DFT results

Formula; Case; Functional; Final length of the Ti-Si bond formed in the reaction [angstrom]
Si(100)-(2×1):H (one H per dimer atom); reaction Si-H* + Ti(C5Me5)(OMe)3 → Si-Ti(C5Me5)(OMe)2* + MeOH (ligand exchange on a hydrogen-ended surface), periodic cell with a 1.18 nm² cross section; r2SCAN+rVV10; 2.73